BaAg2GeSeS3 (#8) by revTPSS (remark: doubtful: it includes the strain energy of another functional's geometry) => energy of mixing from BaAg2GeS4 and BaAg2GeSe4 in the I-42m structure 4.073 meV/atom